First-principles data

At the HSE06 level, platinum at the silicon position in 4H-SiC (4H polytype, charge 0, spin 1, on the hexagonal site of Si, about Cs symmetry, nucleus: C with 3 Si at 1.85 to 1.90 Å and 1 Pt at 2.03 Å, 2.03 Å from the atom with the most spin, mean of 2 alike) (remark: the ground state is unsure) shows an A$_{iso}$(¹³C) of 3.61 MHz, a dipolar ¹³C hyperfine coupling constant T (A∥ = a$_{iso}$ + 2T) of 4.70 MHz, an integrated spin magnetization in the atom's Voronoi volume of 0.136 electrons, a site-projected net spin of s character (PAW sphere) of 0.003 electrons and a net p-electron spin within the atom's projector augmented-wave sphere of 0.061 electrons.